Simulation summary

## MnAu5Al (space group P4/mmm)
r2SCAN results
remark: metallic, and in good metals electrons carry most of the heat
ratio of bulk modulus to shear modulus: 4.49
vl: 3.42 km/s
shear wave velocity: 1.42 km/s
average sound velocity: 1.60 km/s
θD: 183 K
glass limit of κ_lat: 0.51 W/(m·K)

## SrCu2AlS4 (space group I-42m)
HSE06 results
calculated Eg: 0.00 eV

## Tl2ThBr6 (space group P21/c)
r2SCAN+SOC results
spin-orbit-induced spin splitting in the valence band: 0.00 meV
k-linear spin-splitting coefficient of the valence band: 0.00 eV Å
conduction-band spin splitting Δc: 0.00 meV
conduction-band spin-splitting coefficient α: 0.00 eV Å

## Li2SrPuCl8 (space group P2/m)
r2SCAN+rVV10 results
hole effective mass at 15° from [10−1]: 1.8 m_e
hole effective mass at 16° from [101]: 12 m_e

## HfNb3Mo2 (space group P4/mmm)
r2SCAN results
CIE L*: 83
redness (a*): 0.00
color parameter b*: 5
C*ab: 5

## Na2Ca3Si3O10 (space group C2/c)
r2SCAN results
heat of formation: -3.07 eV atom⁻¹

## Sr3CrTi2O9 (space group C2/m)
r2SCAN+U results
per-atom electron population of the occupied Cr(3d) states: 3.9
centre of gravity of the occupied Cr 3d states with respect to the top of the valence band: -3.19 eV
per-atom electron population of the occupied Ti(3d) states: 2.0
centre of gravity of the occupied Ti 3d states with respect to the top of the valence band: -3.61 eV
per-atom electron population of the occupied O(2p) states: 5.1
centre of gravity of the occupied O 2p states with respect to the top of the valence band: -2.59 eV

## Na3Ni(AsO4)(CO3) (space group P21/m)
r2SCAN+U shifted to the HSE06 gap results
direct-transition absorption onset at α = 1 × 10⁴ cm⁻¹: 5.61 eV
calculated offset of the absorption onset above the band gap: 0.40 eV
direct-transition absorption onset at α = 10 × 10⁴ cm⁻¹: 5.81 eV
optical absorption coefficient for vertical transitions at a wavelength of 589 nm: 0.00 per μm
ideal PCE at 0.5 μm absorber thickness (direct transitions only): 0.0 %